With DFT-PBEsol, we obtain for Au₄Ag₇Sb (space group No. 12) (remark: without LO-TO splitting) a maximum zone-center phonon frequency (no LO-TO splitting) of 160 1/cm.

Calculations on Ba3NbSn2O9 (space group P-3m1) with SevenNet-0 (machine-learned potential) (remark: doubtful: the cell and its end members may not have kept one structure) yield a formation energy referenced to the Pm3̄m phases of BaSnO₃ and BaNbO₃ of -10.56 meV atom⁻¹.

Calculations on MnWB₄ (space group No. 11) with DFT-PBEsol yield a volume of 8.4 Å³ per atom.

With r²SCAN+SOC, we obtain for the (110) surface of Ti4Pt5Zn (space group P4/mmm) (7.9 Å film) a DOS near E_F (about ±0.2 eV) of 0.860 states/eV per atom.

Calculations on the neutral Hf vacancy in HfFe₄Pd (space group No. 216) (24-atom cell, from the pure elements) with MACE-MPA-0 (machine-learned potential) yield a defect formation energy of 4.42 eV.

Calculations on RbAlS2 (space group Ama2) with DFT-PBEsol (remark: without LO-TO splitting) yield a maximum zone-center phonon frequency (no LO-TO splitting) of 528 1/cm.

With vdW-DF2, we obtain for neutral interstitial Co in Cs₂CoS₂F (space group No. 164) (24-atom cell, from the pure elements) (remark: doubtful: it includes the strain energy of another functional's geometry) a defect formation energy of 2.25 eV.

With EAM (force field), we obtain for Co₂Pt₂Ni₅ (space group No. 12) an isotropic shear modulus μ (Hill approximation) of 66.08 GPa, a Hill Young's modulus E_H of 178.4 GPa, a ν_H of 0.350, an aggregate compressional wave velocity V_P of 4.716 km/s, a polycrystalline transverse sound velocity of 2.265 km/s and a Θ_D (elastic) of 336.1 K.

With mBEEF, we obtain for a (101̄0)-oriented IrAl₆Si₂ surface (space group No. 189) (11.5 Å film) a DOS near E_F (about ±0.2 eV) of 0.247 states/eV per atom.

Calculations on Pt substituting for Pd in PdSe2 (space group P21/c) (1 in 12) with DFT (LDA) yield a computed gap between the highest occupied and lowest unoccupied levels of 0.000 eV.

Calculations on ordered In₀.₇₅Ga₀.₂₅Te₀.₂₅Se₀.₅S₀.₂₅ (space group No. 10) with rev-vdW-DF2 yield a heat of formation of -0.44 eV/atom.

Calculations on the (010) surface of Ga4N3As (space group Cm) (8.4 Å film) with hybrid DFT (HSE06) yield a computed band gap of 1.50 eV.

With r²SCAN+SOC, we obtain for the neutral Y vacancy (next to 8 Pt, 2 Sc and 4 Y) in Y₅ScPt₆ (space group No. 12) (24-atom cell) a DOS near E_F (about ±0.4 eV) of 0.559 states/eV per atom.

With DFT (r2SCAN), we obtain for a (100)-oriented film of ordered W₀.₅Mo₀.₅ (about 8 Å thick, with Ru for the outermost Mo) a work function Φ of 4.12 eV.

With r²SCAN+D4, we obtain for a (010)-oriented RbSbF₃Br surface (space group No. 2) (20.4 Å film) an electron affinity (EA) of 1.92 eV.

Calculations on Nb-site Ta in Ca₂LaNbO₆ (space group No. 146) (1 in 4) with hybrid DFT (HSE06) yield a computed largest gap near E_F of 5.354 eV and a computed gap between the highest occupied and lowest unoccupied levels of 5.354 eV.